Simulation summary

formula & symmetry & system & functional & result \\
\hline
SnGeSi & P3m1 & - & GGA-PBEsol & lattice parameter a 4.163 Å; unit-cell parameter c 10.22 Å; crystallographic density Dx 4.751 g cm⁻³; nearest-neighbor distance averaged over all atoms 2.512 Å; shortest distance between non-H atoms 2.407 Å \\
LaYAl2O6 & R32 & - & revPBE & formation energy from the elements -3.1 eV per atom \\
scandium indium nitride Sc5InN6 & P2/m & neutral N-site vacancy (site 3 of 4), 24-atom simulation cell, with respect to the elemental phases & r²SCAN & formation enthalpy 4.4 eV \\
gamma-TiCu & - & (101)-oriented surface, 11.1 Å slab & GGA-PBEsol & N(E) within ~0.2 eV of EF 0.909 states/eV per atom \\